B2 Ba2 O6 Sr1 (C2/m, #12) by r²SCAN+U, at the ground state's structure -> estimated depth of the Eu²⁺ 5d level below the conduction band minimum 0.32 eV